DFT results

We ran hybrid DFT (HSE06) on CaB2O4(I) (temperature: 300) and found that its maximum directional lattice thermal conductivity κ_lat at room temperature (BTE with HSE06 force constants) is 7.80 W/m·K, its direction-averaged LTC in the isotopically pure limit at room temperature (phonon BTE at the HSE06 level) is 4.17 W/m·K, its relative contribution of four-phonon processes to the scattering of heat-carrying modes at room temperature, from the Boltzmann transport equation with HSE06 is 19.8 %, its MFP below which phonons contribute 50% of κ_lat at room temperature (HSE06, BTE) is 4.5 nm, its κ_ph(300 K) along a from HSE06 Boltzmann transport calculations is 1.98 W/m·K and its BTE-calculated LTC along the b axis at room temperature using HSE06 is 7.80 W/m·K. We ran G₀W₀@r²SCAN on TiTaC2 in P63/mmc, no. 194 and found that its inelastic lifetime τ of 2 eV electrons in the G0W0 approximation is 11.0 fs, its inelastic mean free path of electrons at 2 eV from one-shot GW is 3.6 nm, its inelastic mean free path of electrons at 5 eV from one-shot GW is 0.8 nm, its quasihole lifetime at 2 eV from one-shot GW is 10.0 fs and its G0W0 hole inelastic mean free path at 2 eV is 4.8 nm. When LiGaWMo2O8 in Cm, no. 8 is calculated with hybrid DFT (HSE06), the calculated electronic band gap is 2.55 eV. We ran r²SCAN+D4 on claudetite I (As2O3) and found that its frequency of the lowest Γ-point optical mode is 31 cm⁻¹, its highest Γ-point phonon frequency including LO–TO splitting is 858 cm⁻¹ and its minimum principal static dielectric constant ε_s,min is 6.13. When TaVO4 in P42, no. 77 (temperature: 300) is calculated with Boltzmann equation in PET-OMat, on a structure that the potential relaxed and DFT didn't, the proportion of heat-carrying phonon scattering due to 4-phonon interactions at room temperature (Peierls-Boltzmann equation, machine-learning force field) is 3.2 %, the phonon mean free path at which the normalized cumulative κ_L reaches 0.5 (BTE with an MLFF, T = 300 K) is 96.7 nm, the a-axis lattice thermal conductivity at room temperature (BTE, machine-learned potential) is 5.85 W/m·K, the MLIP-based phonon thermal conductivity in the b direction at room temperature from Boltzmann transport theory is 5.85 W/m·K and the lattice thermal conductivity along the c axis at room temperature (BTE, MLIP) is 6.76 W/m·K. When HfTaC2 in R-3m, no. 166 is calculated with r²SCAN, from the optical spectrum, the intraband plasma energy ħω_p is 6.44 eV. We ran DFT (r2SCAN) on CdIn2S4 in P-42m and found that its net magnetization is 0.00 μB/atom. We ran Boltzmann equation in PET-MAD, on a structure that the potential relaxed and DFT didn't on ZnBe3Br8 in Cc (temperature: 300) and found that its off-diagonal share of the lattice thermal conductivity at room temperature in an MLIP-based BTE calculation is 15.00 %, its proportion of heat-carrying phonon scattering due to 4-phonon interactions at room temperature (Peierls-Boltzmann equation, machine-learning force field) is 28.0 %, its phonon mean free path at which the normalized cumulative κ_L reaches 0.5 (BTE with an MLFF, T = 300 K) is 22.5 nm, its a-axis lattice thermal conductivity at room temperature (BTE, machine-learned potential) is 0.37 W/m·K, its MLIP-based phonon thermal conductivity in the b direction at room temperature from Boltzmann transport theory is 0.34 W/m·K and its lattice thermal conductivity along the c axis at room temperature (BTE, MLIP) is 0.41 W/m·K. When NiCu3Zn2 in P4/mmm is calculated with DFT (r2SCAN), the V/N is 11.8 Å³ per atom. When ZnBe3Se4 in Pmn21, no. 31 is calculated with DD-r²SCANH with spin-orbit coupling, the difference between the lowest direct and fundamental band gaps (E_dir − E_g) in DD-r2SCANH is 0.14 eV. We ran DFT (r2SCAN) on the Hf5Ge3B (21-30) surface in P63/mcm, no. 193 and found that its electron work function is 4.38 eV. When LaTiSiO4N in Cc, no. 9 is calculated with r²SCAN+rVV10, the net magnetization is 0.00 μB/atom.